Calculated properties

SrAu₂AgGe (010) (No. 44), film thickness 9.0 Å by v2-sregTM => workfunction 3.62 eV
AgAlS₂ (No. 33), Se_S defect (site 2 of 2), 1/16 substitution by HSE06 hybrid DFT => ΔE_sub 0.31 eV
VGe (001) (No. 198), film thickness 7.2 Å by DFT (PBEsol) => near-Fermi-level density of states (DOS, window half-width ≈ 0.2 eV) 0.760 states/eV per atom
Sc5CSe4 (I4/m), neutral Sc vacancy (6-fold site), 30-atom cell by r2SCAN+rVV10 => near-Fermi-level density of states (DOS, window half-width ≈ 0.4 eV) 0.421 states/eV per atom
Y4AuAg3 (P4/mmm), neutral Ag vacancy (site 1 of 2), 32-atom cell by rVV10 => near-Fermi-level density of states (DOS, window half-width ≈ 0.4 eV) 0.858 states/eV per atom
ZrPdAg (No. 129), W_Zr defect, 1/8 substitution by r2SCAN+SOC => near-Fermi-level density of states (DOS, window half-width ≈ 0.4 eV) 0.448 states/eV per atom
CaMn2NAs (Cmcm), neutral N vacancy, 30-atom cell by r2SCAN meta-GGA => mean radial displacement of the defect's first coordination shell (positive outward) -0.209 Å, max. displacement of host atoms 0.219 Å
Ba₂CaIn₂Sb₄ (010) (No. 12), film thickness 5.1 Å by rev-vdW-DF2 => valence band maximum below the vacuum level 3.62 eV
Sc₂AuAl₃ (No. 166), neutral Al_Sc defect, calculated in a cell of 24 atoms by r2SCAN meta-GGA => near-Fermi-level density of states (DOS, window half-width ≈ 0.4 eV) 0.597 states/eV per atom
Ba₂Sr₂P₂O (No. 139) by DFT-LDA => orientationally averaged effective hole mass (harmonic average) 0.224 m_e, shear modulus (VRH average) 31.76 GPa, isotropic Young's modulus in the Voigt–Reuss–Hill (VRH) scheme 80.01 GPa, second-order elastic constant C11 119.1 GPa, second-order elastic constant C12 26.28 GPa
Pb₂RuBiO₆ (001) (No. 14), film thickness 4.2 Å by r2SCAN meta-GGA (remark: not the ground state) => valence band maximum below the vacuum level 4.46 eV
NpAs (001) (No. 225), film thickness 11.4 Å by r2SCAN meta-GGA => magnetization M 1.99 Bohr magnetons per atom
Ni3Cu (R-3m), (11-20) surface, 3.7 Å film by PBEsol+SOC => E_surf 2.48 J m⁻²
BaGa4O7 (C2/c), F substituting for O (site 3 of 4), 1 in 14 by HSE06 hybrid DFT => theoretical widest band gap in the vicinity of the Fermi level 3.633 eV, theoretical energy gap between occupied and unoccupied states 0.000 eV
Y₄Pd₃Cu (No. 25), La_Y defect (next to 7 Pd), 1/16 substitution by BEEF-vdW (remark: doubtful: it includes the strain energy of another functional's geometry) => ΔE_sub 0.21 eV
Ni₂GaS₃ (No. 9) by DFT (PBEsol) => lowest ω_opt(Γ) (< 0 if imaginary) 61.91 cm⁻¹
Ca₂InGaN₂ (No. 99), Y_Ca defect (site 1 of 2), 1/8 substitution by r2SCAN+SOC (remark: doubtful: it includes the strain energy of another functional's geometry) => ΔE_sub -1.65 eV
FeCoPt₃Ni₄ (No. 8) by r2SCAN+rVV10 (remark: doubtful: it includes the strain energy of another functional's geometry) => E_form -0.16 eV atom⁻¹
Zr₃VO (No. 63) by EV93 => near-Fermi-level density of states (DOS, window half-width ≈ 0.4 eV) 0.822 states/eV per atom, spin polarization near E_F -10.48 %, largest local spin magnetic moment μ_spin 1.644 Bohr magnetons
rhombohedral Bi (No. 166), Be_Bi defect, 1/32 substitution by DFT (PBEsol) (remark: doubtful: it relaxed to a cell whose proportions differ from the given one's by over 8%) => ΔE_sub 1.79 eV
Fe₃Co₂Pt₃Ni₄ (No. 6), neutral V_Co defect (next to 4 Fe, 5 Ni and 3 Pt), calculated in a cell of 24 atoms by DFT (PBEsol) => mean radial displacement of the defect's first coordination shell (positive outward) -0.010 Å, max. displacement of host atoms 0.053 Å
Al₂SiS (110) (No. 122), film thickness 3.9 Å by HSE06 hybrid DFT => valence band maximum below the vacuum level 5.60 eV
InGaZnO₄ (No. 160), Nb_In defect, 1/4 substitution by optPBE-vdW (remark: doubtful: the moment doesn't fit the electron count, so bands are partly filled on this k-mesh) => net spin magnetisation per cell 1.111 Bohr magnetons, largest local spin magnetic moment μ_spin 0.762 Bohr magnetons
Mo₅S₆Se₄ (No. 8), neutral S_Mo defect (next to 5 S and 1 Se), calculated in a cell of 30 atoms by rVV10 => theoretical widest band gap in the vicinity of the Fermi level 0.201 eV, theoretical energy gap between occupied and unoccupied states 0.201 eV